intermetallic YNi₄Ga₂Al in R3̄m, #166 by DFT-PBEsol -> lowest optical phonon at the zone centre (negative if imaginary) 89.48 cm⁻¹